When Nb2TaMo3 (P2/m) is calculated with MS-PBEl, the density of states within about 0.2 eV of the Fermi level is 0.648 states/eV per atom.
We ran r2SCAN+rVV10 on NiRu2 (P-3m1) (using the NiCu2 cell parameters) and found that its density of states within about 0.2 eV of the Fermi level is 1.183 states/eV per atom, its mean Fermi velocity is 4.192 10⁵ m/s, its Drude plasma energy (mean over directions) is 8.786 eV, its Drude plasma energy (in the basal plane) is 9.387 eV, its Drude plasma energy (along c) is 7.440 eV and its resistivity times mean free path, ρλ (mean over directions) is 3.824 10⁻¹⁶ Ω m².
When TiZrTa2Ge2 (I4mm) is calculated with PBEsol, the density of states within about 0.2 eV of the Fermi level is 0.512 states/eV per atom, the shear modulus (Hill average) is 56.30 GPa, the Young's modulus (Hill average) is 151.1 GPa, the elastic constant C11 is 201.1 GPa, the elastic constant C12 is 183.6 GPa and the elastic constant C13 is 86.34 GPa.
We ran WC on Au3Ca2 (P-3m1) and found that its density of states within about 0.2 eV of the Fermi level is 0.371 states/eV per atom and its elastic constant C33 is 94.70 GPa.